Ta4Ru3Al (P4/mmm), (110) surface, 4.2 Å film / r2SCAN / mean distance to the nearest neighbour 2.565 Å / distance between the film's outermost nuclei 2.351 Å / shortest distance between two atoms 2.493 Å
ordered Cd₀.₅Hg₀.₅S₀.₅Se₀.₅ (11-20) surface (P3m1), 6.4 Å thick film / r2SCAN / mean distance to the nearest neighbour 2.531 Å / distance between the film's outermost nuclei 4.743 Å / shortest distance between two atoms 2.453 Å
ZnAs2 (P43212), (001) surface, 9.7 Å film / HSE06 / mean distance to the nearest neighbour 2.419 Å / distance between the film's outermost nuclei 7.959 Å / shortest distance between two atoms 2.399 Å
Cs₂MgCl₄ (100) surface (I4/mmm), 12.6 Å thick film / HSE06 / mean distance to the nearest neighbour 2.791 Å / distance between the film's outermost nuclei 10.43 Å / shortest distance between two atoms 2.429 Å
NpPt (Cmcm), (010) surface, 5.1 Å film / PBEsol / mean distance to the nearest neighbour 2.891 Å / distance between the film's outermost nuclei 2.642 Å / shortest distance between two atoms 2.879 Å
Ta₃Te₂ (I4/mmm), two-dimensional (2D) nanosheet, number of layers: 1 / r2SCAN+D3(BJ) / mean distance to the nearest neighbour 2.879 Å / height between the outermost atoms 6.026 Å / lattice constant a 3.472 Å
Cs₂SnCl₄Br₂ (100) surface (I4/mmm), 15.0 Å thick film / HSE06 / mean distance to the nearest neighbour 2.764 Å / distance between the film's outermost nuclei 14.89 Å / shortest distance between two atoms 2.428 Å
cubic TiAl₃ (111) surface, 11.4 Å thick film / r2SCAN / mean distance to the nearest neighbour 2.731 Å / distance between the film's outermost nuclei 9.495 Å / shortest distance between two atoms 2.669 Å
Au₄In₂SnSb (100) surface (I4/mmm), 8.4 Å thick film / r2SCAN / mean distance to the nearest neighbour 2.809 Å / distance between the film's outermost nuclei 5.845 Å / shortest distance between two atoms 2.711 Å
Ag₂CuZn₃ (010) surface (Cmmm), 19.0 Å thick film / r2SCAN / mean distance to the nearest neighbour 2.590 Å / distance between the film's outermost nuclei 17.23 Å / shortest distance between two atoms 2.509 Å
SbSeCl (P3m1), two-dimensional (2D) nanosheet, 3 monolayers / r2SCAN+D3(BJ) / mean distance to the nearest neighbour 2.803 Å / height between the outermost atoms 15.60 Å / mean spacing of the layers 6.177 Å
CrIr (101) surface (P4/mmm), 6.4 Å thick film / PBEsol (remark: doubtful) / mean distance to the nearest neighbour 2.551 Å / distance between the film's outermost nuclei 4.163 Å / shortest distance between two atoms 2.547 Å